[transition-state theory on ωB97M(2)//PBE0-D3(BJ)] gas-phase reaction Sn(OMe)4 + H2S → Sn(OMe)3(SH) + MeOH (remark: not checked against measurements; the reactants first form a complex; the barrier from the reactants' complex may be much higher): log10 of the rate per molecule in s⁻¹ under 100 Pa of the co-reactant (200 °C) = 1.6, log10 of the rate per molecule in s⁻¹ under 100 Pa of the co-reactant (300 °C) = 1.7, log10 of the rate per molecule in s⁻¹ under 100 Pa of the co-reactant (400 °C) = 1.8
[r2SCAN meta-GGA] indium zinc oxide (amorphous, 1 In per 1 Zn), O atom (bonded to 2 In and 2 Zn; 2.59 Å from the defect) at an O vacancy holding one H (charge +1; as H on metal; the missing O was bonded to 4 In; nearest metals In at 2.1 Å, In at 2.2 Å, In at 2.8 Å, Zn at 3.2 Å and In at 3.2 Å) (remark: such values missed their lab check; a learned potential made the glass; includes a lasting rearrangement of the glass): quadrupole coupling C_Q of ¹⁷O = -3.45 MHz, field-gradient asymmetry η = 0.81